Q: What does r2SCAN give for Zr substituting for Al at the Σ9 (221)[1-10] symmetric tilt grain boundary in CsCl-type NiAl (one solute atom per 0.74 nm²) (remark: not checked against measurements)?
A: The minimum segregation energy over all sites, relative to a substitutional site in bulk NiAl (negative if bound) is -1.17 eV.